According to r²SCAN, KAsSe2 (Ama2, orthorhombic) has a computed band-gap energy of 2.10 eV.
According to r2SCAN+rVV10, BaCd2Bi2 (I4/mmm) has a computed band-gap energy of 0.00 eV.
At the r2SCAN+rVV10 level, Li2AgP (C2/c, monoclinic) shows a computed band-gap energy of 0.29 eV.
According to HSE06, ZnGeAs2 (Pna21) has a computed band-gap energy of 1.18 eV. When ZnGeAs2 (chalcopyrite, I-42d) is measured, the band gap is 1.15 eV (300 K).
According to HSE06, zircon-type CeSiO4 has a computed band-gap energy of 3.19 eV.
At the HSE06 level, CaPd2I6 (C2/m, monoclinic) shows a computed band-gap energy of 0.92 eV.
At the HSE06 level, Tl3VO4 (Imm2) shows a computed band-gap energy of 3.15 eV.
According to r2SCAN+rVV10, Rb2PdCl6 (P-3m1, trigonal) has a computed band-gap energy of 1.44 eV.
According to r²SCAN, Pt3Tl2Pb (P6/mmm) has a computed band-gap energy of 0.00 eV.
At the r2SCAN+rVV10 level, In3PO4 (P63, hexagonal) shows a computed band-gap energy of 0.60 eV.
At the HSE06 level, CsZnSb2 (P21/c, monoclinic) shows a computed band-gap energy of 0.80 eV.
At the r2SCAN+rVV10 level, CdAlCl4 (C2/m, monoclinic) shows a computed band-gap energy of 3.41 eV.